Formula	Symmetry	System	measured	Functional	Remark	Magnetic moment per atom [Bohr magnetons per atom]
L12 Pt3Fe	-	-	Pt3Fe (disordered, Fm-3m): saturation moment per atom = 1 μB (disordered by plastic deformation, 24.9 at.% Fe)	r2SCAN meta-GGA	not the ground state	1.2
D022 Mn3Ga	-	+3% axial strain in the [100] direction	unstrained Mn3Ga (tetragonal D0_22, I4/mmm): saturation moment per atom = 0.25 μB (approximate value)	revPBE	-	0.4
Tl2In2V2O7	P-3m1	-	-	r2SCAN meta-GGA	-	0.0
Fe2Co3Ni3	Pmmm	-	-	DFT-LDA	-	1.5
VCrSe2	C2/m	-1% biaxial strain in the (001) plane	-	DFT (PBEsol)	-	0.0
Ag2CoGe2O6	Fdd2	-	-	PBE+U	-	0.3
double perovskite Ba2FeWO6	Fm-3m	-	-	DFT (PBE)	-	0.4
Mg7Mn	Fm-3m	-	-	DFT (PBEsol)	not the ground state	0.4
Mn2Fe4CdPb	R-3m	-	-	DFT (PBE)	-	1.8
dwornikite (H2NiSO5)	-	+2% axial strain in the [001] direction	-	HSE06 hybrid DFT	-	0.2
VFeC	P3m1	at 4 GPa	-	DFT (PBEsol)	-	0.2
body-centered cubic Ni	-	-	Ni (bcc, Im-3m): saturation moment per atom = 0.52 μB (film, grown on GaAs(100), thickness up to 3.5 nm)	AM05	-	0.6
Ni3Pt	P-6m2	in the Ni3Fe lattice	unstrained Ni0.75Pt0.25 (alloy): saturation moment per atom = 0.44 μB	WC	-	0.5
Ti3Sn	Fm-3m	-	-	DFT (PBEsol)	-	0.4
L12 Pd3Fe	-	ε_biax = -1.2% in the (001) plane	unstrained Pd3Fe (Cu3Au type, Pm-3m): saturation moment per atom = 1.1 μB (atomically ordered, low temperature)	WC	-	1.1
Ge2V2Te5	P3m1	-	-	r2SCAN+rVV10	-	0.5
Li3V8ZnO16	P-4m2	-	-	PBE+U	-	0.0
CsRb2Mn2F7	I4/mmm	-	-	PBE+U	-	0.0
FeRhPdNi	Pmmm	-	-	DFT (PBE)	-	1.2
RhCo3	P-6m2	at 10 gigapascals	-	DFT (PBEsol)	-	0.0
Zr2VRu3Si3	Amm2	+3% axial strain in the [001] direction	-	DFT (PBEsol)	-	0.0
IrCo3	Pm-3m	in the TaCo3 lattice	-	r2SCAN meta-GGA	-	1.7
ScMn2Al9	P6/mmm	-	-	DFT (PBE)	-	0.2
RbNiBiF6	Imma	-	-	PBE+U	-	0.0